{"compound": "monoclinic ZrO2", "space_group": "P21/c", "system": "Ca on Zr's site next to Si on Zr's site, charge -1, spin 1/2, about C1 symmetry, nucleus: Si with 4 O at 1.62 to 1.69 Å, part of the defect, 3.0 Å from the atom with the most spin", "method": "HSE06", "remark": "this charge is never the stable one", "Voronoi spin population of the atom [electrons]": -0.004, "local s-channel spin population (PAW-sphere projection) [electrons]": -0.001, "p-projected spin magnetization within the atom's PAW sphere [electrons]": -0.003, "d-projected spin magnetization within the atom's PAW sphere [electrons]": 0.001}
{"compound": "C_N near the Al2O3/GaN(0001) interface", "system": "interface 2 (Al2O3 on N-polar GaN(000-1)), 6.1 Å into the GaN", "method": "TASK", "remark": "one site in one model; one charge is only metastable; the same calculation in HSE06 missed its lab check", "+1/0 trap level above the GaN valence band edge [eV]": -0.13}
{"compound": "cubic InP", "space_group": "#216", "system": "vacancy on the In sublattice neighboring N on the P site, charge -3, C3v symmetry, local vibrational mode: the 2nd highest of 2, in a phonon gap", "method": "r2SCAN", "remark": "its lab check passed, but had no case like this; less sure, as it changed much with one k-point", "harmonic frequency [cm-1]": 226, "harmonic frequency ω with nitrogen-15 substituted for the defect's nitrogen-14 atom [cm-1]": 222}
{"compound": "polar orthorhombic (Pca21) HfO2 with N on 3.12% of the anion sites and compensating vacancies on 1.56% of the O sites", "system": "single-domain (001)-oriented film, -2% biaxial strain, Hf32O61N2 supercell, axis 1 along the long axis, axis 3 along the polarization referenced to fluorite", "method": "r²SCAN+rVV10", "remark": "not checked against measurements", "effective piezoelectric coefficient d33,f of a clamped film along the film normal [pm/V]": -1.21}
{"compound": "Ge(100)-2×1 fully covered by Cl-Ge-Ge-Cl dimers", "system": "one impact of a neutral 25 eV Ar atom, normal-incidence trajectory, lateral offset 0.71 Å from Ge (2.6 Å below top) and 1.29 Å from Ge (4.0 Å below top), T = 0 K, depths from the top host atom (positive into the slab)", "method": "r²SCAN molecular dynamics", "remark": "one trajectory, not a mean", "E_kin,proj(t = 1.2 fs) [eV]": 25.03, "E_kin,proj(t = 7.1 fs) [eV]": 24.97, "E_kin,proj(t = 13 fs) [eV]": 24.57, "E_kin,proj(t = 19 fs) [eV]": 23.57, "E_kin,proj(t = 25.2 fs) [eV]": 22.61, "E_kin,proj(t = 31.4 fs) [eV]": 22.83}
{"compound": "bare p(2x2) Si(100) slab with buckled Si–Si dimers", "system": "band of the antisymmetric deformation of CH3 bonded to N (4 modes per cell) at the reacting site after the step SiMe3(NMe2) → SiMe3* + NMe2*, cell area 1.2 nm²", "method": "PBEsol", "remark": "not checked against measurements; the product may have lower forms", "per-cell infrared absorption intensity for light polarized normal to the surface [km/mol]": 4.3}
{"compound": "gaseous GeH3I", "system": "name: iodogermane", "method": "binary-encounter-Bethe (BEB) theory on G0W0 levels//ωB97X-D3(BJ)", "remark": "not checked against measurements", "σ_ion (total, electron impact, 70 eV) [Å²]": 10.3, "σ_ion (total, electron impact, 100 eV) [Å²]": 9.34, "σ_ion (total, electron impact, 200 eV) [Å²]": 6.72, "σ_ion (total, electron impact, 500 eV) [Å²]": 3.65, "σ_ion (total, electron impact, 1000 eV) [Å²]": 2.15}
{"compound": "beta-Ga2O3", "system": "In on the Ga site neighboring Fe on the Ga site, charge 0, spin 5/2, on the Ga site with 6 O at a mean 2.00 Å and the Ga site with 6 O at a mean 2.00 Å, about C1 symmetry, nucleus: O with 3 Ga at 1.86 to 2.07 Å and 1 Fe at 2.10 Å, 2.1 Å from the atom with the most spin", "method": "DD-PBE0 on HSE06 geometries", "¹⁷O A_iso [MHz]": -9.47, "¹⁷O dipolar hyperfine coupling T (A∥ = a_iso + 2T) [MHz]": -2.58, "¹⁷O NQCC [MHz]": -2.66, "Voronoi spin population of the atom [electrons]": 0.072}